Formula	Symmetry	Case	Theory	Remark	Result
gas-phase dissociative ionization e⁻ + YCp2Br → YCpBr⁺ + Cp + 2 e⁻	-	-	r2SCAN-D4//ωB97X-D3(BJ)	not checked against measurements	thermochemical onset at 0 K 9.96 eV
amorphous In-Zn oxide (In:Zn = 1:5)	-	O atom (bonded to 4 Zn; 3.33 Å from the defect) at an O vacancy with one H 2.7 Å away (charge -1; as H on metal; the missing O was bonded to 4 Zn; the metals nearest to the vacant site are Zn at 1.6 Å, Zn at 1.7 Å, Zn at 1.7 Å, Zn at 2.8 Å and Zn at 3.1 Å)	LAK on r2SCAN geometries	such values missed their lab check; a learned potential made the glass; metals trap two of the electrons, and in HSE06 such forms are almost never as stable as charge +1	¹⁷O quadrupole coupling constant (C_Q) 0.66 MHz
o-HfO2	Pca21	Ti-F pair (Ti_Hf–F_O), charge +2, spin 1/2, on the O site with 3 Hf at a mean 2.10 Å, about C1 symmetry, nucleus: Ti with 6 O at 1.88 to 2.10 Å and 1 F at 2.47 Å, part of the defect, 2.1 Å from the atom with the most spin	PBEsol on HSE06 geometries	the electron may be partly the host's own	spin density integrated over the atom's Voronoi cell -0.024 electrons
bare Ge(100) slab with p(2×2) dimer buckling	-	surface Ge atom (bonded to 3 Ge, and to N of the adsorbate; 0.3 Å below the adsorbate-free surface's top heavy atom) beside the adsorbed product of the step SiH3(NiPr2) → SiH3* + NiPr2*, coverage 0.78 per nm²	PBEsol ΔSCF on r2SCAN+rVV10 geometries	its lab check passed, but had no case like this; a 3p hole stands in for the 3d one; the product may have lower forms	Ge 3d5/2 binding energy (referenced to the vacuum level of the adsorbate-free surface, calibrated to one measured line) 34.20 eV; Ge 3d5/2 core-level shift with respect to the substrate line 0.38 eV
2H-MoTe2 (space group P63/mmc) with F replacing 1% of the Te atoms (2.6×10²⁰ cm⁻³)	-	bulk layered crystal, periodic array of neutral dopants, at the undoped r2SCAN+rVV10 lattice, site symmetry m, no spin-orbit coupling	TASK on r2SCAN+rVV10 geometries	not checked against measurements; another form is close in energy, and other methods may prefer it; other states lie between the host-like edges	calculated energy gap change due to doping, between the band edges of host character 0.002 eV
wurtzite GaN	P63mc	Fe on Ga's site next to interstitial N, in its lowest form at each charge	HSE06 hybrid DFT	not checked against measurements	variation in defect formation energy with Fermi level at the top of the valence band, charge state -1, isotropic volume change of -1.5% 194 meV; variation in defect formation energy with Fermi level at the top of the valence band, charge state -1, isotropic volume change of +1.5% -191 meV; change in defect formation energy at -2% biaxial strain in the (001) plane for charge state -1, with the Fermi level at the VBM 390 meV; change in defect formation energy at +2% biaxial strain in the (001) plane for charge state -1, with the Fermi level at the VBM -523 meV; E_form(ε = -1%) − E_form(ε = 0), uniaxial σ ∥ [100], q = -1, EF = EV, lowest-energy orientation 11 meV; E_form(ε = +1%) − E_form(ε = 0), uniaxial σ ∥ [100], q = -1, EF = EV, lowest-energy orientation -137 meV
bare amorphous Al2O3	-	reaction AlCl3* + TMEDA(g) → AlCl3(TMEDA)* (TMEDA = tetramethylethylenediamine) at a top Al atom (originally bonded to 3 O), 1.11 nm² cell	HSE06-D3(BJ)//r2SCAN+rVV10	not checked against measurements; a state may be metastable; crowded by its periodic images; one patch of a glass that a learned potential made	ΔE_rxn for the ligand-uptake step -0.89 eV
β-ZrF4(-111)	-	top Zr atom (originally bonded to 6 F) carrying 4 OCH3 (the surface has 4 F fewer), 1.80 nm² cell	r2SCAN+rVV10	a state may be metastable	q_Bader(Zr) 2.74 e; Q_Bader(ligands, total) -2.42 e; outward movement of the Zr atom 0.03 Å; length of the shortest bond between Zr and a surface atom 2.08 Å; number of surface bonds retained by the Zr atom 2
CH2 adsorbed on Ru(0001) precovered with 1.3 dmbd per nm²	-	1.59 nm² cell, dmbd: 2,3-dimethylbutadiene	RPBE//rev-vdW-DF2	the same calculation in rev-vdW-DF2 missed its lab check on clean surfaces	formation energy with CH4(g) and H2(g) as reference states 0.96 eV
amorphous mixed oxide of indium, gallium and zinc in the atomic proportions 1:4:1	-	O atom (bonded to 2 In and 1 Ga; 3.11 Å from the defect) at an O vacancy (charge +2; the missing O was bonded to 2 Ga and 1 Zn; nearest metals Ga at 2.0 Å, Ga at 2.3 Å, Ga at 2.6 Å, Zn at 2.7 Å and In at 3.4 Å)	HSE06 on r2SCAN geometries	such values missed their lab check; a learned potential made the glass; includes a lasting rearrangement of the glass	¹⁷O quadrupole coupling constant (C_Q) 6.73 MHz
reaction HI* → H* + I* on Rh(111) precovered with 2.5 Me-amd per nm²	-	1.57 nm² cell, Me-amd: N,N'-dimethylacetamidinate	rev-vdW-DF2	this method missed its lab check on clean surfaces' barriers; the saddle is mainly another motion than the bond's breaking	activation energy from the adsorbed reactant 0.02 eV; transition-state energy relative to the separately adsorbed products 2.07 eV
B4C	Cm	Cl at the C position, on the 2a site with 4 B neighbours at a mean 1.56 Å, in the growth that favours it most, with chemical potentials relative to the elements of -1.49 eV for Cl and -0.55 eV for C	r2SCAN with HSE06 band edges	not converged with the cell's size; not checked against measurements	ΔEf(q = +2) with the Fermi energy at the VBM 3.32 eV
α-cristobalite SiO2(101) with 4.9 single silanols per nm²	-	reaction O-Hf(NEt2)3* + H → O-Hf(NEt2)2* + HNEt2 (ligand's removal by a hydrogen atom; following O-H* + Hf(NEt2)4 → O-Hf(NEt2)3* + HNEt2; the grafted Hf is bonded to one O and one OH of the surface), 1.63 nm² cell	r2SCAN+rVV10	not checked against measurements; a lower path may exist	energy barrier measured from the start of the path 0.39 eV; transition-state energy relative to the separated reactants 0.29 eV; reverse activation barrier measured from the adsorbed final state 0.91 eV; overall barrier height, largest energy difference between any state and a later, higher one, counting desorption 0.66 eV
single Mn adatom on Ni(111) with both in-plane lattice constants reduced by 1.5%	-	-	RPBE	-	distance to the closest Ni atom at the energetically most favorable site 2.41 Å; height above the topmost atom of the clean surface at the most stable adsorption site 1.92 Å; QTAIM (Bader) charge at the minimum-energy site 0.54 e; adatom local spin magnetic moment, magnitude, by Hirshfeld analysis at the energetically most favourable site 4.38 Bohr magnetons; E(hcp) − E(fcc) -0.018 eV
hexagonal La2O3	P-3m1	Ni at the La position, net spin 2 μB at charge -1 and 1 μB at charge -2, in a metastable form at charge -2	r2SCAN + one-dimensional multiphonon theory with HSE06 coupling	it has rearranged away from the named sites; one vibration describes it poorly; the carrier changes its orbital on the way; from an extrapolated curve; such values missed their lab check badly, and real capture can be far faster	direct multiphonon electron capture cross-section at 300 K, charge state -1 5e-15 cm²
C2H6 adsorbed on chlorinated rutile TiO2(110), with 2.6 terminal Cl and 2.6 bridging Cl per nm²	-	coverage 0.87 per nm², intact	rev-vdW-DF2//r2SCAN+rVV10	not checked against measurements; depends on the slab's thickness	ΔE_ads (negative means binding) -0.40 eV
the reaction 22 TiSi(s) + Ti(N(CH3)2)4(g) → 11 TiSi2(s) + 8 TiC(s) + 4 TiN(s) + 12 H2(g)	-	-	RPBE//rev-vdW-DF2	this method missed its lab check, putting depositions too far uphill	reaction energy (electronic) -3.68 eV; ΔG at 200 °C with each gas at 1 bar -12.32 eV; ΔG at 300 °C with each gas at 1 bar -13.54 eV; ΔG at 400 °C with each gas at 1 bar -14.78 eV
4H-SiC	-	Sc-B pair (Sc_Si–B_Si), in its lowest form at each charge	DD-r2SCAN	not checked against measurements	lowest principal value of the force dipole tensor at defect charge q = 0 (positive when it dilates the crystal) -13.2 eV; P2 (q = 0), elastic dipole tensor eigenvalue with P1 ≤ P2 ≤ P3 (positive for expansion) 1.1 eV; maximum eigenvalue of the elastic dipole tensor Pij for q = 0 (positive = expansive) 11.8 eV
interstitial C near the interface of Al2O3 on 4H-SiC(0001)	-	0.6 Å into the amorphous Al2O3 from interface 2, the C face, (000-1), of 4H-SiC against Al2O3, bonded to 1 C + 1 O at charge +2, bonded to 1 Al + 1 C + 1 O at charge -4	r2SCAN meta-GGA	one site in one model; shallow levels aren't counted; includes a wider rearrangement of the stack	q(EF = E_VBM), 4H-SiC 0.00 e; stable charge state at the CBM of 4H-SiC -4 e
clean (0001)-oriented β-Si3N4 surface	-	etch step F2(g) → 2 F (each on 1 Si) (F2 breaking its F-F bond), 1.50 nm² cell	r2SCAN+rVV10	not checked against measurements; the surface is metastable, as it has a lower form	E_rxn (product minus isolated reactants) -9.04 eV
amorphous mixed oxide of indium, gallium and zinc in the atomic proportions 1:3:6	-	O atom (bonded to 2 Ga and 1 Zn; 2.42 Å from the defect) at interstitial H (charge -1; as H on metal; nearest metals Ga at 1.6 Å, Ga at 2.0 Å, Ga at 2.9 Å, In at 3.0 Å and Zn at 3.3 Å)	r2SCAN meta-GGA	such values missed their lab check; a learned potential made the glass; usually not the lowest form at this charge	¹⁷O quadrupole coupling constant (C_Q) 5.68 MHz; EFG asymmetry parameter η 0.30
Ir(111)-(2×2)-O (θ = 1/4, fcc sites)	-	N atom (bonded to 2 H and C, and to Ir of the surface; donating 2 H bonds to O) of intact adsorbed MeNH2, coverage 0.98 per nm²	r2SCAN ΔSCF on r2SCAN+rVV10 geometries	its lab check passed, but had no case like this	N 1s binding energy (referenced to the Fermi level, calibrated to one measured line) 399.84 eV
AlN(10-10) surface with one NH2 on every surface Al atom and one H on every surface N atom	-	etch step *Al + *NH + HF(g) + H2O(g) → *Al-F + *NH-H + H2O(g) (HF splitting its H-F bond over Al and NH, with H2O as the proton's relay), 0.93 nm² cell	r2SCAN+rVV10	-	vacuum-aligned HOMO level of the starting slab -5.28 eV; lowest unoccupied level of the slab relative to the vacuum level before reaction -1.14 eV
a-InGaZnO4 model prepared by cooling at 3 K/ps	-	In atom (bonded to 6 O; 3.21 Å from the defect) at an O vacancy (charge +2; the missing O was bonded to 3 Ga; nearest metals Ga at 1.6 Å, Ga at 2.1 Å, Ga at 2.7 Å, Ga at 2.7 Å and In at 3.2 Å)	r2SCAN meta-GGA	such values missed their lab check, which had only other elements; a learned potential made the glass; includes a lasting rearrangement of the glass	¹¹⁵In quadrupolar coupling constant C_Q -139 MHz; EFG asymmetry parameter η 0.41
bare MgO(100)	-	ligand transfer O* + SOBr2 → O-SOBr* + Br*, which hands Br to a top Mg atom (originally bonded to 5 O), 1.41 nm² cell	HSE06-D3(BJ)//r2SCAN+rVV10	not checked against measurements; the ligand ends on another atom	forward activation barrier starting from the adsorbed reactant 0.56 eV; transition-state energy relative to the separated reactants -0.78 eV; reverse barrier (from the adsorbed state) 1.37 eV
N2O* dissociation to NO* + N* on Cl/Mo(110) with 8.9 Cl atoms/nm²	-	1.12 nm² cell	harmonic transition-state theory on r2SCAN+rVV10//rev-vdW-DF2	the same calculation in rev-vdW-DF2 missed its lab check on clean surfaces' barriers; the layer rearranges into a higher form than its reference, and a lower one may exist	log10 kb (s⁻¹ per site, unit coverages) at 300 °C -6.3; common logarithm of the reaction probability per surface collision from the gas phase at 300 °C, layer blocking not included 0.0
a single Cu adatom on Al(111) with Ru in a quarter of its top layer	-	-	transition-state theory on PBEsol with r2SCAN+rVV10's prefactor	not checked against measurements; the adatom is only metastable, as it can enter the surface; a lower site may have been missed; the adatom is metastable, as it's lower once it enters or rearranges the surface; the adatom is partly embedded, or the surface buckles under it; the added element's arrangement is assumed; the prefactor is assumed, and may be tenfold off; only a scale, as the barrier is under 3 kT	per-path rate constant for adatom exchange with a surface atom at 100 °C 3.1e+11 s⁻¹; per-path rate constant for adatom exchange with a surface atom at 250 °C 6.7e+11 s⁻¹; per-path rate constant for adatom exchange with a surface atom at 400 °C 1e+12 s⁻¹
cleavage of the Si–Sb bond between Si(OH)3 and SbH2 by HF2⁻ (aq), cluster model of antimony-doped Si	-	3 further explicit waters, etchant at 1 mol/L, associative path	ωB97M-V/SMD//B3LYP-D4	this method missed its lab check; in ωB97M-V/SMD it lies below a neighboring minimum, so is no barrier from that side	Gibbs free energy of TS2 (Si–Sb bond cleavage) relative to the separated reactants at 25 °C 24.2 kJ/mol
the aqueous equilibrium [V(H2O)6]³⁺ + C2H4O7P2⁴⁻ ⇌ [V(C2H5O7P2)(OH)(H2O)3]⁻ + 2 H2O	-	ligand, in any protonation state: 1-hydroxyethane-1,1-diphosphonate	ωB97M-V/SMD//B3LYP-D4 with 12 explicit outer waters	this method missed its lab check; the method's mean absolute error on like measurements is 2.5 log units	log10 of the association constant at 25 °C 19.4; standard reaction Gibbs energy at 25 °C -110.7 kJ/mol
amorphous In-Ga mixed oxide with a molar In-to-Ga ratio of 1:2	-	In atom (bonded to 6 O; 3.63 Å from the defect) at an O vacancy (charge 0; the missing O was bonded to 1 In and 2 Ga; nearest metals Ga at 1.2 Å, In at 2.2 Å, Ga at 2.6 Å, Ga at 2.8 Å and Ga at 3.5 Å)	r2SCAN meta-GGA	not checked against measurements; a learned potential made the glass; with the core hole its sign may differ	In 1s XPS binding energy shift (initial-state approximation) referenced to the mean of all In sites in the defect-free film -0.16 eV; ΔEB(In 1s, initial state) with respect to the same site in the defect-free cell -0.14 eV
Ta5N6	P63/mcm	O interstitial defect, under 1 bar of O2, if no compound forms	r2SCAN meta-GGA	not checked against measurements; the real crystal is probably full of vacancies, unlike this ideal one	log₁₀ solubility of O (O/host atomic ratio) at 100 °C -14.8; log₁₀ solubility of O (O/host atomic ratio) at 400 °C -10.5; log₁₀ solubility of O (O/host atomic ratio) at 800 °C -8.4
cubic diamond (C)	-	S-Mg pair (S_C–Mg_C), charge +1, spin 1/2, about C3v symmetry, nucleus: C with 4 C at 1.47 to 1.57 Å, 1.47 Å from the atom with the most spin, mean of 6 alike	HSE06 hybrid DFT	-	isotropic ¹³C hyperfine coupling constant -8.48 MHz; ¹³C anisotropic hyperfine parameter b (A∥ = a + 2b) 0.56 MHz; spin density integrated over the atom's Voronoi cell -0.002 electrons; Ns↑ − Ns↓ in the atom's PAW sphere -0.001 electrons; Np↑ − Np↓ in the atom's PAW sphere -0.004 electrons